First-principles data

Ge4 Si3 Sn1 (Amm2, No. 38), ε_biax = -1.2% in the (010) plane / DFT (PBE) / longest center-to-vertex distance in the Sn coordination polyhedron 2.603 Å / (010) out-of-plane strain 0.618 %